DFT results

gaseous GeHCl, name: chlorogermylene; ωB97X-D3(BJ); Ge-H distance 1.592 Å; Ge-Cl distance 2.177 Å; Cl-Ge-H angle 94 degrees
gaseous GeH(OH)3⁻, doublet, anion of: trihydroxygermane; ωB97X-D3(BJ) (remark: the ion is at best metastable); Ge-H distance (center to ligand) 1.639 Å; shortest Ge-O distance (center to ligand) 1.834 Å; longest Ge-O distance (center to ligand) 1.970 Å; smallest H-Ge-O angle 94 degrees; largest H-Ge-O angle 172 degrees; smallest O-Ge-O angle 90 degrees
first transition state in the aqueous cleavage of the Ge-H bond of Ge(SiH3)(OH)2-H (a cluster model of SiGe) by HF2⁻, 3 further explicit waters, etchant at 1 mol/L, associative path; at this point: Ge-F forms and H transfer; B3LYP-D4/C-PCM; Ge-H distance (bond to the leaving group) 1.539 Å; magnitude of the imaginary frequency 43 cm-1; Ge-F distance (forming bond) 2.852 Å; angle between the forming bond and the bond to the leaving group 85 degrees
gaseous GeH2Me2; PBE0-D3(BJ); Ge-H distance (centre to ligand) 1.535 Å; Ge-C distance (centre to ligand) 1.948 Å; intrinsic atomic orbital charge on the central Ge 0.69 e; Bader charge on the central Ge 1.49 e